Crystal; Space group; Case; Theory; DOS within ~0.4 eV of EF [states/eV per atom]
InGaPSb; R3m, no. 160; -; revPBE; 0.138
Ti2HfCN2; Immm, no. 71; Bi incorporated on the Ti sublattice (Bi_Ti), under -0.8% of biaxial strain in the (100) plane (on the ordered crystal's own axes), 10% Bi; GGA-PBEsol; 0.301
WTiMoS6; P3m1, no. 156; -; GFN1-xTB (tight binding); 0.282
rock-salt zirconium nitride; -; -; RPBE; 0.318